Computed values

Within r2SCAN, a freestanding (100) thin film (t = 1.12 nm) of palladium monosilicide (Pnma, No. 62) (16 atomic layers thick, Si surface and Pd subsurface layers 0.97 Å apart on each side before relaxation, [010] transport at 300 K, resolved by projection onto atom-centered spheres) is found to have a relative contribution of atomic layer 1 from the top (silicon) to the ballistic conductance of 4.5 %, a relative contribution of atomic layer 2 from the top (palladium) to the ballistic conductance of 11.9 %, a relative contribution of atomic layer 3 from the top (palladium) to the ballistic conductance of 10.6 %, a relative contribution of atomic layer 4 from the top (silicon) to the ballistic conductance of 3.8 %, a relative contribution of atomic layer 5 from the top (silicon) to the ballistic conductance of 3.4 % and a relative contribution of atomic layer 6 from the top (palladium) to the ballistic conductance of 6.0 %.
Within r2SCAN, a freestanding (100) thin film (t = 1.28 nm) of nickel monosilicide (Pnma, No. 62) (20 atomic planes, both surfaces ending in Si 0.87 Å above the adjacent Ni plane as cut, ordered Cl overlayer adsorbed on the upper surface at 5.4 atoms nm⁻², current in the [010] direction at 300 K, from atomic-sphere projections) is found to have a relative contribution of atomic layer 18 from the top (nickel) to the ballistic conductance of 8.9 %, a relative contribution of atomic layer 19 from the top (nickel) to the ballistic conductance of 11.4 % and a relative contribution of atomic layer 20 from the top (silicon) to the ballistic conductance of 3.0 %.
A free-standing 1.12 nm thick (111) film of RuAl (Pm-3m) (13 atomic layers, both faces Al-terminated, with 6.5 O atoms/nm² adsorbed in an ordered layer on the top face, 300 K, current along [10-1], by projection on atomic spheres) was studied in r2SCAN, where its relative contribution of atomic layer 12 from the top (ruthenium) to the ballistic conductance equals 16.0 % and its relative contribution of atomic layer 13 from the top (aluminum) to the ballistic conductance equals 1.6 %.